DFT results

hydroxyl-terminated hexagonal La₂O₃(0001) with a surface OH density of 10.0 nm⁻², Al atom (in C2H5Al; bonded to C, and to 3 O of the surface) of the adsorbed product of the step O-H* + O-AlEt2* → (O)2AlEt* + C2H6 (earlier: AlEt3 monomer binds at O-H and loses Et as C2H6), at a coverage of 0.83/nm²; r²SCAN ΔSCF on r²SCAN+rVV10 geometries (remark: not checked against measurements; one of several forms of this termination; the surface is metastable, as it has a lower form; the product may have lower forms); initial-state part of the Al 2p3/2 shift (relative to Al bonded to 3 C in gaseous AlEt3): -1.72 eV